crystal  symmetry  system  method  result
dimorphite (As<sub>4</sub>S<sub>3</sub>)  -  temperature: 600, bands: hse06, doping: 21  Boltzmann transport at a constant relaxation time (r²SCAN's bands fitted to HSE06's, with spin-orbit coupling)  thermopower at 600 K for electron doping of 10²¹ cm⁻³ within the constant scattering time approximation -88 μV K⁻¹; electron conductivity effective mass at n = 10²¹ cm⁻³ and 600 K 2.85 mₑ; complexity factor N<sub>v</sub>*K* for n-type doping of 10²¹ carriers/cm³ at 600 K 0.4; peak thermoelectric power factor (PF) for electrons at 600 K with a constant relaxation time of 10 fs 10.6 μW/(cm K²); best-axis power factor S²σ at optimal electron doping at 600 K for a relaxation time of 10 fs 13.0 μW/(cm K²); peak σS² along the most favorable axis relative to σS² along the least favorable axis at equal n-type doping (600 K) 1.9
cubic MgO<sub>2</sub>  -  temperature: 600, bands: hse06, doping: 21  Boltzmann transport at a constant relaxation time (r²SCAN's bands fitted to HSE06's, with spin-orbit coupling)  thermopower at 600 K for electron doping of 10²¹ cm⁻³ within the constant scattering time approximation -263 μV K⁻¹; electron conductivity effective mass at n = 10²¹ cm⁻³ and 600 K 2.43 mₑ; complexity factor N<sub>v</sub>*K* for n-type doping of 10²¹ carriers/cm³ at 600 K 6.1; peak thermoelectric power factor (PF) for electrons at 600 K with a constant relaxation time of 10 fs 80.1 μW/(cm K²); best-axis power factor S²σ at optimal electron doping at 600 K for a relaxation time of 10 fs 80.1 μW/(cm K²); peak σS² along the most favorable axis relative to σS² along the least favorable axis at equal n-type doping (600 K) 1.0
InScSe<sub>2</sub>  R-3m  temperature: 600, bands: hse06, doping: 21  Boltzmann transport at a constant relaxation time (r²SCAN's bands fitted to HSE06's, with spin-orbit coupling)  thermopower at 600 K for electron doping of 10²¹ cm⁻³ within the constant scattering time approximation -105 μV K⁻¹; electron conductivity effective mass at n = 10²¹ cm⁻³ and 600 K 0.81 mₑ; complexity factor N<sub>v</sub>*K* for n-type doping of 10²¹ carriers/cm³ at 600 K 3.6; peak thermoelectric power factor (PF) for electrons at 600 K with a constant relaxation time of 10 fs 38.1 μW/(cm K²); best-axis power factor S²σ at optimal electron doping at 600 K for a relaxation time of 10 fs 55.3 μW/(cm K²); peak σS² along the most favorable axis relative to σS² along the least favorable axis at equal n-type doping (600 K) 5.7
Hf<sub>2</sub>KSbS<sub>6</sub>  C2/m  temperature: 600, bands: hse06, doping: 21  Boltzmann transport at a constant relaxation time (r²SCAN's bands fitted to HSE06's, with spin-orbit coupling)  thermopower at 600 K for electron doping of 10²¹ cm⁻³ within the constant scattering time approximation -170 μV K⁻¹; electron conductivity effective mass at n = 10²¹ cm⁻³ and 600 K 2.29 mₑ; complexity factor N<sub>v</sub>*K* for n-type doping of 10²¹ carriers/cm³ at 600 K 2.1; peak thermoelectric power factor (PF) for electrons at 600 K with a constant relaxation time of 10 fs 35.8 μW/(cm K²); best-axis power factor S²σ at optimal electron doping at 600 K for a relaxation time of 10 fs 53.0 μW/(cm K²); peak σS² along the most favorable axis relative to σS² along the least favorable axis at equal n-type doping (600 K) 11.1
Cu<sub>3</sub>AgO<sub>2</sub>  I4<sub>1</sub>32  temperature: 600, bands: hse06, doping: 21  Boltzmann transport at a constant relaxation time (r²SCAN's bands fitted to HSE06's, with spin-orbit coupling)  thermopower at 600 K for electron doping of 10²¹ cm⁻³ within the constant scattering time approximation -51 μV K⁻¹; electron conductivity effective mass at n = 10²¹ cm⁻³ and 600 K 0.92 mₑ; complexity factor N<sub>v</sub>*K* for n-type doping of 10²¹ carriers/cm³ at 600 K 0.9; peak thermoelectric power factor (PF) for electrons at 600 K with a constant relaxation time of 10 fs 10.2 μW/(cm K²); best-axis power factor S²σ at optimal electron doping at 600 K for a relaxation time of 10 fs 10.2 μW/(cm K²); peak σS² along the most favorable axis relative to σS² along the least favorable axis at equal n-type doping (600 K) 1.0
Sc<sub>2</sub>CuLiO<sub>2</sub>Se<sub>2</sub>  P-4m2  temperature: 600, bands: hse06, doping: 21  Boltzmann transport at a constant relaxation time (r²SCAN's bands fitted to HSE06's, with spin-orbit coupling)  thermopower at 600 K for electron doping of 10²¹ cm⁻³ within the constant scattering time approximation -143 μV K⁻¹; electron conductivity effective mass at n = 10²¹ cm⁻³ and 600 K 1.40 mₑ; complexity factor N<sub>v</sub>*K* for n-type doping of 10²¹ carriers/cm³ at 600 K 2.9; peak thermoelectric power factor (PF) for electrons at 600 K with a constant relaxation time of 10 fs 41.3 μW/(cm K²); best-axis power factor S²σ at optimal electron doping at 600 K for a relaxation time of 10 fs 53.0 μW/(cm K²); peak σS² along the most favorable axis relative to σS² along the least favorable axis at equal n-type doping (600 K) 1.5
Cd2Ni3O8  C2/m  temperature: 600, bands: hse06, doping: 21  Boltzmann transport at a constant relaxation time (r²SCAN's bands fitted to HSE06's, with spin-orbit coupling)  thermopower at 600 K for electron doping of 10²¹ cm⁻³ within the constant scattering time approximation -172 μV K⁻¹; electron conductivity effective mass at n = 10²¹ cm⁻³ and 600 K 2.13 mₑ; complexity factor N<sub>v</sub>*K* for n-type doping of 10²¹ carriers/cm³ at 600 K 2.3; peak thermoelectric power factor (PF) for electrons at 600 K with a constant relaxation time of 10 fs 39.2 μW/(cm K²); best-axis power factor S²σ at optimal electron doping at 600 K for a relaxation time of 10 fs 48.7 μW/(cm K²); peak σS² along the most favorable axis relative to σS² along the least favorable axis at equal n-type doping (600 K) 1.7
K<sub>3</sub>SbSe<sub>3</sub>  P2<sub>1</sub>3  temperature: 600, bands: hse06, doping: 21  Boltzmann transport at a constant relaxation time (r²SCAN's bands fitted to HSE06's, with spin-orbit coupling)  thermopower at 600 K for electron doping of 10²¹ cm⁻³ within the constant scattering time approximation -162 μV K⁻¹; electron conductivity effective mass at n = 10²¹ cm⁻³ and 600 K 5.42 mₑ; complexity factor N<sub>v</sub>*K* for n-type doping of 10²¹ carriers/cm³ at 600 K 0.5; peak thermoelectric power factor (PF) for electrons at 600 K with a constant relaxation time of 10 fs 14.0 μW/(cm K²); best-axis power factor S²σ at optimal electron doping at 600 K for a relaxation time of 10 fs 14.0 μW/(cm K²); peak σS² along the most favorable axis relative to σS² along the least favorable axis at equal n-type doping (600 K) 1.0
LiGeTe<sub>2</sub>  P-1  temperature: 600, bands: hse06, doping: 21  Boltzmann transport at a constant relaxation time (r²SCAN's bands fitted to HSE06's, with spin-orbit coupling)  thermopower at 600 K for electron doping of 10²¹ cm⁻³ within the constant scattering time approximation -28 μV K⁻¹; electron conductivity effective mass at n = 10²¹ cm⁻³ and 600 K 0.92 mₑ; complexity factor N<sub>v</sub>*K* for n-type doping of 10²¹ carriers/cm³ at 600 K 0.4; peak thermoelectric power factor (PF) for electrons at 600 K with a constant relaxation time of 10 fs 14.8 μW/(cm K²); best-axis power factor S²σ at optimal electron doping at 600 K for a relaxation time of 10 fs 18.8 μW/(cm K²); peak σS² along the most favorable axis relative to σS² along the least favorable axis at equal n-type doping (600 K) 1.9
K3SbTe3  P213  temperature: 600, bands: hse06, doping: 21  Boltzmann transport at a constant relaxation time (r²SCAN's bands fitted to HSE06's, without spin-orbit coupling)  thermopower at 600 K for electron doping of 10²¹ cm⁻³ within the constant scattering time approximation -123 μV K⁻¹; electron conductivity effective mass at n = 10²¹ cm⁻³ and 600 K 9.13 mₑ; complexity factor N<sub>v</sub>*K* for n-type doping of 10²¹ carriers/cm³ at 600 K 0.1; peak thermoelectric power factor (PF) for electrons at 600 K with a constant relaxation time of 10 fs 6.2 μW/(cm K²); best-axis power factor S²σ at optimal electron doping at 600 K for a relaxation time of 10 fs 6.2 μW/(cm K²); peak σS² along the most favorable axis relative to σS² along the least favorable axis at equal n-type doping (600 K) 1.0
CuBO<sub>2</sub>  R-3m  temperature: 600, bands: hse06, doping: 21  Boltzmann transport at a constant relaxation time (r²SCAN's bands fitted to HSE06's, with spin-orbit coupling)  thermopower at 600 K for electron doping of 10²¹ cm⁻³ within the constant scattering time approximation -106 μV K⁻¹; electron conductivity effective mass at n = 10²¹ cm⁻³ and 600 K 0.62 mₑ; complexity factor N<sub>v</sub>*K* for n-type doping of 10²¹ carriers/cm³ at 600 K 5.4; peak thermoelectric power factor (PF) for electrons at 600 K with a constant relaxation time of 10 fs 51.9 μW/(cm K²); best-axis power factor S²σ at optimal electron doping at 600 K for a relaxation time of 10 fs 57.6 μW/(cm K²); peak σS² along the most favorable axis relative to σS² along the least favorable axis at equal n-type doping (600 K) 1.2
P2Se3  P21/c  temperature: 600, bands: hse06, doping: 21  Boltzmann transport at a constant relaxation time (r²SCAN's bands fitted to HSE06's, with spin-orbit coupling)  thermopower at 600 K for electron doping of 10²¹ cm⁻³ within the constant scattering time approximation -118 μV K⁻¹; electron conductivity effective mass at n = 10²¹ cm⁻³ and 600 K 1.93 mₑ; complexity factor N<sub>v</sub>*K* for n-type doping of 10²¹ carriers/cm³ at 600 K 1.2; peak thermoelectric power factor (PF) for electrons at 600 K with a constant relaxation time of 10 fs 23.1 μW/(cm K²); best-axis power factor S²σ at optimal electron doping at 600 K for a relaxation time of 10 fs 23.9 μW/(cm K²); peak σS² along the most favorable axis relative to σS² along the least favorable axis at equal n-type doping (600 K) 1.1
pyrite-type PtP2  Pa-3  temperature: 600, doping: 21  a constant relaxation time in r²SCAN with spin-orbit coupling  thermopower at 600 K for electron doping of 10²¹ cm⁻³ within the constant scattering time approximation -170 μV K⁻¹; thermopower at 600 K for hole doping of 10²¹ cm⁻³ within the constant scattering time approximation 81 μV K⁻¹
Cs<sub>2</sub>Te<sub>2</sub>  Pbam  temperature: 600, bands: hse06, doping: 21  Boltzmann transport at a constant relaxation time (r²SCAN's bands fitted to HSE06's, with spin-orbit coupling)  thermopower at 600 K for electron doping of 10²¹ cm⁻³ within the constant scattering time approximation -108 μV K⁻¹; electron conductivity effective mass at n = 10²¹ cm⁻³ and 600 K 2.14 mₑ; complexity factor N<sub>v</sub>*K* for n-type doping of 10²¹ carriers/cm³ at 600 K 0.9; peak thermoelectric power factor (PF) for electrons at 600 K with a constant relaxation time of 10 fs 18.0 μW/(cm K²); best-axis power factor S²σ at optimal electron doping at 600 K for a relaxation time of 10 fs 31.0 μW/(cm K²); peak σS² along the most favorable axis relative to σS² along the least favorable axis at equal n-type doping (600 K) 4.9
marcasite-type RuP<sub>2</sub>  Pnnm  temperature: 600, bands: hse06, doping: 21  Boltzmann transport at a constant relaxation time (r²SCAN's bands fitted to HSE06's, with spin-orbit coupling)  thermopower at 600 K for electron doping of 10²¹ cm⁻³ within the constant scattering time approximation -70 μV K⁻¹; electron conductivity effective mass at n = 10²¹ cm⁻³ and 600 K 0.73 mₑ; complexity factor N<sub>v</sub>*K* for n-type doping of 10²¹ carriers/cm³ at 600 K 2.1; peak thermoelectric power factor (PF) for electrons at 600 K with a constant relaxation time of 10 fs 21.5 μW/(cm K²); best-axis power factor S²σ at optimal electron doping at 600 K for a relaxation time of 10 fs 26.7 μW/(cm K²); peak σS² along the most favorable axis relative to σS² along the least favorable axis at equal n-type doping (600 K) 2.2
TlCsCl<sub>2</sub>  Fm-3m  temperature: 600, bands: hse06, doping: 21  Boltzmann transport at a constant relaxation time (r²SCAN's bands fitted to HSE06's, with spin-orbit coupling)  thermopower at 600 K for electron doping of 10²¹ cm⁻³ within the constant scattering time approximation -115 μV K⁻¹; electron conductivity effective mass at n = 10²¹ cm⁻³ and 600 K 1.20 mₑ; complexity factor N<sub>v</sub>*K* for n-type doping of 10²¹ carriers/cm³ at 600 K 2.4; peak thermoelectric power factor (PF) for electrons at 600 K with a constant relaxation time of 10 fs 35.7 μW/(cm K²); best-axis power factor S²σ at optimal electron doping at 600 K for a relaxation time of 10 fs 35.7 μW/(cm K²); peak σS² along the most favorable axis relative to σS² along the least favorable axis at equal n-type doping (600 K) 1.0
CaTe<sub>2</sub>  Pa-3  temperature: 600, bands: hse06, doping: 21  Boltzmann transport at a constant relaxation time (r²SCAN's bands fitted to HSE06's, with spin-orbit coupling)  thermopower at 600 K for electron doping of 10²¹ cm⁻³ within the constant scattering time approximation -203 μV K⁻¹; electron conductivity effective mass at n = 10²¹ cm⁻³ and 600 K 5.50 mₑ; complexity factor N<sub>v</sub>*K* for n-type doping of 10²¹ carriers/cm³ at 600 K 0.8; peak thermoelectric power factor (PF) for electrons at 600 K with a constant relaxation time of 10 fs 21.0 μW/(cm K²); best-axis power factor S²σ at optimal electron doping at 600 K for a relaxation time of 10 fs 21.0 μW/(cm K²); peak σS² along the most favorable axis relative to σS² along the least favorable axis at equal n-type doping (600 K) 1.0
Li3P  Fm-3m  temperature: 600, bands: hse06, doping: 21  Boltzmann transport at a constant relaxation time (r²SCAN's bands fitted to HSE06's, with spin-orbit coupling)  thermopower at 600 K for electron doping of 10²¹ cm⁻³ within the constant scattering time approximation -57 μV K⁻¹; electron conductivity effective mass at n = 10²¹ cm⁻³ and 600 K 0.49 mₑ; complexity factor N<sub>v</sub>*K* for n-type doping of 10²¹ carriers/cm³ at 600 K 2.8; peak thermoelectric power factor (PF) for electrons at 600 K with a constant relaxation time of 10 fs 24.6 μW/(cm K²); best-axis power factor S²σ at optimal electron doping at 600 K for a relaxation time of 10 fs 24.6 μW/(cm K²); peak σS² along the most favorable axis relative to σS² along the least favorable axis at equal n-type doping (600 K) 1.0
CuNaO  Cmme  temperature: 600, bands: hse06, doping: 21  Boltzmann transport at a constant relaxation time (r²SCAN's bands fitted to HSE06's, with spin-orbit coupling)  thermopower at 600 K for electron doping of 10²¹ cm⁻³ within the constant scattering time approximation -59 μV K⁻¹; electron conductivity effective mass at n = 10²¹ cm⁻³ and 600 K 0.88 mₑ; complexity factor N<sub>v</sub>*K* for n-type doping of 10²¹ carriers/cm³ at 600 K 1.2; peak thermoelectric power factor (PF) for electrons at 600 K with a constant relaxation time of 10 fs 16.3 μW/(cm K²); best-axis power factor S²σ at optimal electron doping at 600 K for a relaxation time of 10 fs 29.0 μW/(cm K²); peak σS² along the most favorable axis relative to σS² along the least favorable axis at equal n-type doping (600 K) 3.6
PbBa<sub>2</sub>RaTe<sub>4</sub>  Cmmm  temperature: 600, bands: hse06, doping: 21  Boltzmann transport at a constant relaxation time (r²SCAN's bands fitted to HSE06's, with spin-orbit coupling)  thermopower at 600 K for electron doping of 10²¹ cm⁻³ within the constant scattering time approximation -52 μV K⁻¹; electron conductivity effective mass at n = 10²¹ cm⁻³ and 600 K 0.89 mₑ; complexity factor N<sub>v</sub>*K* for n-type doping of 10²¹ carriers/cm³ at 600 K 1.0; peak thermoelectric power factor (PF) for electrons at 600 K with a constant relaxation time of 10 fs 15.3 μW/(cm K²); best-axis power factor S²σ at optimal electron doping at 600 K for a relaxation time of 10 fs 33.9 μW/(cm K²); peak σS² along the most favorable axis relative to σS² along the least favorable axis at equal n-type doping (600 K) 10.0
K<sub>3</sub>SbS<sub>3</sub>  P2<sub>1</sub>3  temperature: 600, bands: hse06, doping: 21  Boltzmann transport at a constant relaxation time (r²SCAN's bands fitted to HSE06's, with spin-orbit coupling)  thermopower at 600 K for electron doping of 10²¹ cm⁻³ within the constant scattering time approximation -144 μV K⁻¹; electron conductivity effective mass at n = 10²¹ cm⁻³ and 600 K 3.17 mₑ; complexity factor N<sub>v</sub>*K* for n-type doping of 10²¹ carriers/cm³ at 600 K 0.9; peak thermoelectric power factor (PF) for electrons at 600 K with a constant relaxation time of 10 fs 19.9 μW/(cm K²); best-axis power factor S²σ at optimal electron doping at 600 K for a relaxation time of 10 fs 19.9 μW/(cm K²); peak σS² along the most favorable axis relative to σS² along the least favorable axis at equal n-type doping (600 K) 1.0